According to DFT-PBE, Fe2Cr5S8 (P-3m1, trigonal) has an energy of formation of -0.57 eV/atom. According to r2SCANh, NaBa3BiO6 (R-3c) has an energy of formation of -2.28 eV/atom. At the r2SCAN0 level, MgSiF6 (magnesium fluorosilicate) (I4/m, tetragonal) shows an energy of formation of -3.73 eV/atom. According to r2SCAN+U+rVV10, Tl2CrBr4 (P4/mmm, tetragonal) has an energy of formation of -0.92 eV/atom. At the DFT-r2SCAN level, LuFe4Si2 (P42/mnm, tetragonal) (ISPIN = 1) shows an energy of formation of -0.12 eV/atom. According to DFT-r2SCAN, Ni5Ga3 (Pbam, orthorhombic) (ISPIN = 1) has an energy of formation of -0.36 eV/atom. According to DFT-PBE, CoCrO3 (R32, rhombohedral) has an energy of formation of -1.48 eV/atom. At the r2SCAN+rVV10 level, FeIn2O5H (C2/c) shows an energy of formation of -1.62 eV/atom.